First-principles data

We ran hybrid DFT (HSE06) on InAl$_2$P$_2$As [P3m1, No. 156] (under biaxial strain of +3% in the (10$\bar{1}$0) plane) and found that its computed band gap is 1.1 eV.
When Cu2TiSTe2 [C2/m] is calculated with DFT-PBEsol, the bulk modulus is 54 GPa.
When CdAl4P4Se [R3m] is calculated with mBEEF, the hole mass (harmonic mean over directions) is 0.507 m_e.
We ran BEEF-vdW on AuCuIn$_2$Te$_4$ [I$\bar{4}$, No. 82] and found that its bulk modulus is 38 GPa.
We ran SCAN on TiVMoRu [F-43m] and found that its formation energy is -0.4 eV/atom.
We ran DFT (LDA) on cotunnite HfO$_2$ [Pnma, No. 62] (under biaxial strain of +2.4% in the (001) plane) and found that its energy relative to the unstrained cell is 15.35 meV/atom and its mean in-plane stress, positive in tension is 10.27 GPa.
When Lu$_5$In [P4/mmm, No. 123] is calculated with optB88-vdW, the density of states within about 0.2 eV of the Fermi level is 1.081 states/eV per atom.
We ran DFT (r2SCAN) on Na$_5$BrI$_4$ [I4/mmm, No. 139] and found that its hole mass (harmonic mean over directions) is 1.029 m_e.
When Nb2IrPd [P4/mmm] is calculated with DFT-PBEsol, the volume is 16 Å³/atom.
When Zr$_2$Ir$_3$Cd$_2$ [R$\bar{3}$m, No. 166] is calculated with DFT-PBEsol, the formation energy is -0.5 eV/atom.
When NaZr2BiTe2 [R-3m] is calculated with DFT (r2SCAN) (remark: without LO-TO splitting), the highest zone-center phonon frequency is 191 cm-1.
We ran DFT-PBEsol on Nb$_5$Fe [P4/mmm, No. 123] (remark: doubtful) and found that its net magnetic moment is 0.1 μB/atom.